First-principles data

Within ωB97M-V/SMD//B3LYP-D4, the first intermediate in the aqueous cleavage of the Si-Si bond of Si(OH)-Si under the dimer of a nine-atom cage cut from Si(100) and capped with H (a cluster model of silicon) by OH⁻ (3 further explicit waters, etchant at 1 mol/L, associative path; at this point: adduct) is found to have a Si(central)–Si(leaving) Wiberg index of 0.89, a q_IAO(central Si) of 0.83 e and a partial charge on the leaving silicon from intrinsic atomic orbital analysis of 0.13 e. the second transition state in the aqueous oxidation of the Si-Si bond of SiH(SiH3)2-SiH3 (a cluster model of silicon) by H2O2 (3 further explicit waters, etchant at 1 mol/L, multistep oxidation; at this point: Si-O forms, Si-Si breaks, O-O breaks and H transfer) was studied in ωB97M-V/SMD//B3LYP-D4, where its Si(central)–Si(leaving) Wiberg index equals 0.73, its q_IAO(central Si) equals -0.01 e, its partial charge on the leaving silicon from intrinsic atomic orbital analysis equals 0.64 e and its Wiberg bond index of the forming Si–O bond equals 0.15. Within ωB97M-V/SMD//B3LYP-D4, the intermediate in the aqueous cleavage of the Si-Si bond of Si(OSiH3)(SiH3)(OH)-SiH3 (a cluster model of silicon with oxygen) by F⁻ (3 further explicit waters, etchant at 1 mol/L, associative path; at this point: adduct) is found to have a Si(central)–Si(leaving) Wiberg index of 0.90, a q_IAO(central Si) of 1.13 e, a partial charge on the leaving silicon from intrinsic atomic orbital analysis of 0.30 e and a Wiberg bond order (WBO) of the new silicon–fluorine bond of 0.37. the first intermediate in the aqueous oxidation of the Si-Si bond of SiH2(OH)-Si(SiH3)(GeH3)2 (a cluster model of SiGe) by H2O2 (3 further explicit waters, etchant at 1 mol/L, multistep oxidation; at this point: adduct) was studied in ωB97M-V/SMD//B3LYP-D4, where its Si(central)–Si(leaving) Wiberg index equals 0.85, its q_IAO(central Si) equals 0.92 e and its partial charge on the leaving silicon from intrinsic atomic orbital analysis equals -0.16 e. the transition state in the aqueous cleavage of the Si-Si bond of SiH2(SiH3)-SiH3 (a cluster model of silicon) by HCl (3 further explicit waters, etchant at 1 mol/L, its parts already together, direct path with no adduct; at this point: Si-Cl forms, Si-Si breaks and H transfer) was studied in ωB97M-V/SMD//B3LYP-D4, where its Si(central)–Si(leaving) Wiberg index equals 0.15, its q_IAO(central Si) equals 0.56 e, its partial charge on the leaving silicon from intrinsic atomic orbital analysis equals -0.12 e and its Wiberg bond index of the forming Si–Cl bond equals 0.75. Si(OSiH3)2(SiH3)–SiH3 in aqueous solution (before any attack on the bond shown by the dash) was studied in ωB97M-V/SMD//B3LYP-D4, where its Si(central)–Si(leaving) Wiberg index equals 0.93, its q_IAO(central Si) equals 1.06 e, its partial charge on the leaving silicon from intrinsic atomic orbital analysis equals 0.34 e, its HOMO eigenvalue equals -9.104 eV and its LUMO energy (may be a diffuse state) equals 0.824 eV. Within ωB97M-V/SMD//B3LYP-D4, the first transition state in the aqueous cleavage of the Si-Si bond of Si(OH)-Si under the dimer of a nine-atom cage cut from Si(100) and capped with H (a cluster model of silicon) by F⁻ (3 further explicit waters, etchant at 1 mol/L, associative path; at this point: Si-F forms) is found to have a Si(central)–Si(leaving) Wiberg index of 0.85, a q_IAO(central Si) of 0.72 e, a partial charge on the leaving silicon from intrinsic atomic orbital analysis of 0.10 e and a Wiberg bond index of the forming Si–F bond of 0.20. the intermediate in the aqueous cleavage of the Si-Si bond of Si(SiH3)F2-SiH3 (a cluster model of silicon) by HF with HCl (3 further explicit waters, etchant at 1 mol/L, its parts already together, associative path; at this point: adduct) was studied in ωB97M-V/SMD//B3LYP-D4, where its Si(central)–Si(leaving) Wiberg index equals 0.93, its q_IAO(central Si) equals 1.19 e and its partial charge on the leaving silicon from intrinsic atomic orbital analysis equals 0.33 e. the second transition state in the aqueous cleavage of the Si-Si bond of SiH2(SiH3)-SiH3 (a cluster model of silicon) by H2F3⁻ (3 further explicit waters, etchant at 1 mol/L, associative path; at this point: Si-Si breaks and 2 H transfers) was studied in ωB97M-V/SMD//B3LYP-D4, where its Si(central)–Si(leaving) Wiberg index equals 0.13, its q_IAO(central Si) equals 0.86 e and its partial charge on the leaving silicon from intrinsic atomic orbital analysis equals -0.10 e. the first transition state in the aqueous cleavage of the Si-Si bond of Si(OH)F-Si on an edge of a ten-atom cage cut from silicon and capped with H, as on a (100) face (a cluster model of silicon) by HF (3 further explicit waters, etchant at 1 mol/L, associative path; at this point: Si-F forms and 2 H transfers) was studied in ωB97M-V/SMD//B3LYP-D4, where its Si(central)–Si(leaving) Wiberg index equals 0.91, its q_IAO(central Si) equals 1.17 e, its partial charge on the leaving silicon from intrinsic atomic orbital analysis equals -0.02 e and its Wiberg bond index of the forming Si–F bond equals 0.18. Within ωB97M-V/SMD//B3LYP-D4, the first transition state in the aqueous cleavage of the Si-Si bond of Si(OH)3-SiH3 (a cluster model of silicon) by water (1 further explicit water, in pure water, associative path; at this point: Si-O forms) is found to have a Si(central)–Si(leaving) Wiberg index of 0.85, a q_IAO(central Si) of 1.55 e, a partial charge on the leaving silicon from intrinsic atomic orbital analysis of 0.20 e and a Wiberg bond index of the forming Si–O bond of 0.23. the second transition state in the aqueous oxidation of the Si-Si bond of SiH(SiH3)2-SiH3 (a cluster model of silicon) by HO2⁻ (3 further explicit waters, etchant at 1 mol/L, multistep oxidation; at this point: Si-O forms, Si-Si breaks, O-O breaks and H transfer) was studied in ωB97M-V/SMD//B3LYP-D4, where its Si(central)–Si(leaving) Wiberg index equals 0.63, its q_IAO(central Si) equals -0.09 e, its partial charge on the leaving silicon from intrinsic atomic orbital analysis equals 0.73 e and its Wiberg bond index of the forming Si–O bond equals 0.12.